Calculated properties

- the gas-phase reaction SiH3(NMe2) → SiH3 + NMe2: a collision-limit estimate on CCSD(T)//PBE0-D3(BJ) (remark: not checked against measurements) log10 of an upper bound on the high-pressure rate constant in s⁻¹ (200 °C) -22.6, log10 of an upper bound on the high-pressure rate constant in s⁻¹ (300 °C) -15.5, log10 of an upper bound on the high-pressure rate constant in s⁻¹ (400 °C) -10.4
- reaction RuCp(CO)2* → RuCp(CO)* + CO* on Ru(0001): optB88-vdW//rev-vdW-DF2 (remark: this method puts whole depositions too far uphill) reaction energy (each species adsorbed separately) -0.17 eV
- gaseous ZnC5H13NO in the saturated vapor over solid Zn4(dmae)4(Me)4, molecular crystal, space group P42/n, 2 formula units per primitive cell: r2SCAN+rVV10//rev-vdW-DF2 (remark: the same calculation in rev-vdW-DF2 missed its lab check on differences between like compounds; melting and decomposition are ignored) mole fraction (at the temperature where the vapor pressure is 1 Torr) 0.47
- amorphous InGaZnO4, Ga atom (bonded to 4 O; 3.60 Å from the defect) at interstitial H (charge +1; as a hydroxyl; nearest metals Zn at 2.2 Å, In at 2.5 Å, In at 2.6 Å, Ga at 2.6 Å and In at 2.7 Å): DFT (r2SCAN) (remark: not checked against measurements; a learned potential made the glass; without the cell's charged background, about 0.2 eV higher per unit of positive charge; with the core hole its sign may differ) initial-state Ga 1s binding-energy shift (relative to its element's mean in the defect-free film) 0.02 eV, initial-state Ga 1s binding-energy shift (relative to the same atom without the defect) 0.07 eV
- amorphous multicomponent oxide with In, Ga and Zn cations in a mole ratio of 1:1:2, O atom (bonded to 1 In and 3 Zn; 3.25 Å from the defect) at an O vacancy (charge +2; the missing O was bonded to 1 In, 1 Ga and 2 Zn; nearest metals Zn at 1.8 Å, In at 2.3 Å, Zn at 2.5 Å, Zn at 3.0 Å and Ga at 3.1 Å): DFT (r2SCAN) (remark: such values missed their lab check; a learned potential made the glass; includes a lasting rearrangement of the glass) quadrupole coupling C_Q of ¹⁷O 5.25 MHz, field-gradient asymmetry η 0.16
- gas-phase dissociation SiMe2(NC4H8)⁻ → SiMe2⁻ + NC4H8, ligand: pyrrolidino: ωB97M-V//ωB97X-D3(BJ) (remark: not checked against measurements) dissociation energy at 0 K 3.35 eV
- O vacancy in amorphous In–Ga–O with a cation ratio In:Ga of 2:1, 180-atom sample no. 2: hybrid DFT (HSE06) (remark: a learned potential made the glass; not checked against measurements; the highest saddle's energy is only estimated) long-range migration barrier from the deepest site (charge +2) 1.29 eV
- the gas-phase reaction Ir(MeCp)(chd) → Ir(cyclo[CH2CHCHCHCHCH])(MeCp) + H, chd: 1,3-cyclohexadiene: a collision-limit estimate on ωB97M(2)//PBE0-D3(BJ) with Lindemann falloff (remark: not checked against measurements) log10 of an upper bound on the rate constant in s⁻¹ (300 °C, in 100 Pa of N2) -17.2
- tungsten silicide in I4/mmm, Cu_Si defect: RPBE + defect scattering theory (remark: not checked against measurements; only the initial slope, as a whole at.% may add far less; may not be converged with the cell's size) residual resistivity in the dilute limit (averaged over directions) 59.5 μΩ cm per at.%
- a-SiO2 slab with 4.1 surface OH per nm², reaction O-[C5H13O2Si]* + Mo(NtBu)2(NMe2)2 → O-Mo(NtBu)2(NMe2)* + [C5H13O2Si]NMe2 (Mo(NtBu)2(NMe2)2 = bis(tert-butylimido)bis(dimethylamido)molybdenum) at a full inhibitor layer of trimethoxy(propyl)silane (bound by Si(nPr)(OMe)3 + H* → SiC5H13O2* + CH4O; 2.8 per nm²), less one molecule per cell,, 1.45 nm² cell: ωB97M-V//r2SCAN+rVV10 (remark: not checked against measurements; one patch of a glass that a learned potential made; the slab has a lower form) reaction energy (from the separated reactants to the adsorbed products) 0.55 eV
- diamond-structure Ge (Fd-3m) in which As replaces 0.463% of the atoms (N_As = 2.0×10²⁰ cm⁻³), periodic array of neutral dopants, at the undoped r2SCAN lattice, no spin-orbit coupling, conduction band edge taken at L: LAK on r2SCAN geometries (remark: not checked against measurements) dopant scattering potential for electrons (rms matrix element times cell volume, between states 1.11 Å⁻¹ apart and 0.03 eV from the band edge) 110 eV Å³
- HNEt2 adsorbed on hydroxylated α-Al2O3(0001), with 15.3 bridging OH per nm², coverage 0.73 per nm², intact: r2SCAN+rVV10 deformation energy of the surface 0.07 eV, deformation energy of the adsorbate 0.05 eV, interaction energy of the deformed adsorbate and surface -0.85 eV, nonlocal dispersion term of the adsorption energy -0.33 eV